Calculated properties

Formula	Case	Method	Remark	net Al atom uptake per ALD cycle at 300 °C [atoms/nm²]	net Ni atom uptake per ALD cycle at 300 °C [atoms/nm²]
thermal ALD process for Ni₂Al₃ with Ni(CO)₄ as the first precursor and Al(CH₃)₃ as the second reactant on Al-terminated Ni₂Al₃(101̄1)	doses: 10 Pa for 2 s then 100 Pa for 10 s, with 5 s purges	a mean-field microkinetic model on RPBE//rev-vdW-DF2 (worse than guessing on published processes)	this model missed its lab check; growth from the precursor alone may be false; the model has no sink for the precursor's carbon, so any that stays limits growth; saturation is unsure, as dense layers rebuild the surface; no growth of Ni2Al3, with solid C favoured; that may be false, as this functional puts deposition too far uphill; the co-reactant alone keeps depositing its own metal	0.36	0.00
thermal ALD of NiAl on Al-terminated NiAl(100) from NiCp(NO), then Al(CH3)3, then H2	doses: 10 Pa for 2 s then 100 Pa for 10 s then 100 Pa for 10 s, with 5 s purges	a mean-field microkinetic model on rev-vdW-DF2 (worse than guessing on published processes)	this model missed its lab check; growth from the precursor alone may be false; the precursor already loosens a ligand as it lands; the model has no sink for the precursor's carbon, so any that stays limits growth; saturation is unsure, as dense layers rebuild the surface; no growth of NiAl, with solid AlN favoured; that may be false, as this functional puts deposition too far uphill	0.00	0.00